DFT results

Formula & System & Functional & Remark & Highest filled level relative to the wurtzite film's (aligned at the anions) [eV] & Lowest empty level relative to the wurtzite film's (aligned at the anions) [eV] \\
\hline
GaN, layered hexagonal, buckling suppressed by constraint, cation-site dopants Zn (8.33%) and Zr (8.33%) & epitaxially strained to the (0001) plane of the wurtzite phase at 0% biaxial strain, single Ga$_{40}$Zn$_4$Zr$_4$N$_{48}$ SQS & HSE06 on r2SCAN+rVV10 geometries & not checked against measurements & 0.32 & 0.16 \\
GaN with 8.33% cation-site In doping in the layered-hexagonal (h-BN-type) phase, layers held planar & epitaxially strained to the (0001) plane of the wurtzite phase at -1% biaxial strain, single Ga$_{44}$In$_4$N$_{48}$ SQS & HSE06 on r2SCAN+rVV10 geometries & not checked against measurements & -0.10 & 0.12 \\